First-principles data

HISS gives a neutral Ti vacancy in TiMoMn4 in F-43m (24-atom cell) a DOS within ~0.4 eV of E$_F$ of 0.727 states/eV per atom.
AM05 predicts that IrCu2Al9 in P4/mmm has a DOS within ~0.4 eV of E$_F$ of 0.337 states/eV per atom.
LDA predicts that the point defect Sn$_{\mathrm{Ge}}$ (site 1 of 2) in GeS$_2$ in Fdd2 (1 in every 12 substituted) has a calculated widest band gap in the vicinity of the Fermi level of 2.197 eV and a calculated energy of the lowest unoccupied state relative to the highest occupied state of 2.197 eV. Experiment gives undoped GeS2 (phase not stated) a band gap of 3.4 eV.
HSE06 predicts that the point defect Cu$_{\mathrm{i}}$[0] in Cu$_4$GaP$_{10}$ in R3m (30-atom simulation cell) has a DOS within ~0.4 eV of E$_F$ of 0.202 states/eV per atom.
HISS predicts that the (001) surface of TiNi4P2 in P42/mnm (5.3 Å film) has a calculated energy band gap of 0.00 eV.
BEEF-vdW gives a (110) slab of RuCuAl$_2$ in Fm$\bar{3}$m (10.5 Å thick film) a work function of 4.90 eV.
PBEsol predicts that a (100)-oriented film of Sr$_2$RhCuO$_6$ (~10 Å thick, outermost O replaced by C) (remark: doubtful) has a magnetic moment of 0.09 μB/atom.
PBEsol+DMFT predicts that MoW3 in Fm-3m has a calculated energy band gap of 0.00 eV.
SCAN predicts that Fe$_{12}$CoNiPt$_2$ in I4/mmm has a calculated energy band gap of 0.00 eV.
HSE06 gives a (100) slab of IrAsTe in P2$_1$/c (12.4 Å thick film) a calculated energy band gap of 0.93 eV.
r2SCAN gives Cs$_2$PbSbH in P2$_1$/m a mean atomic volume of 40.3 Å³/atom.
r2SCAN predicts that a (010) slab of In$_3$NAsSb in Cm (8.2 Å thick film) has an E$_{vac}$ − E$_{CBM}$ of 4.18 eV.
PBEsol gives a (100) slab of CaGa$_3$Al in I4mm (8.6 Å thick film) (remark: doubtful) a DOS within ~0.2 eV of E$_F$ of 0.389 states/eV per atom.
r2SCAN gives a (11$\bar{2}$0)-oriented film of La$_4$N$_2$O (about 9 Å thick, orientation given in the ordered crystal's axes, with gadolinium in place of the outermost lanthanum) (remark: doubtful: the cell isn't fully relaxed) a DOS within ~0.2 eV of E$_F$ of 0.331 states/eV per atom, a spin polarization near E$_F$ of 12.59 % and a highest spin moment of any atom of 6.979 μB.
HSE06 gives a (110)-oriented film of Nb$_8$Mo (~14 Å thick, outermost Nb replaced by Ti) a DOS within ~0.2 eV of E$_F$ of 0.934 states/eV per atom, a spin polarization near E$_F$ of 14.09 % and a highest spin moment of any atom of 1.353 μB.
PET-OMAD-S (machine-learned potential) predicts that In$_2$SnGeGa$_2$Te$_6$ in Amm2 has a frequency of the highest optical mode at Γ in the computed cell of 131.8 cm^-1 and an InGeGaTe$_3$–InSnGaTe$_3$ mixing energy (I4mm endmembers as reference) of 2.440 meV/atom.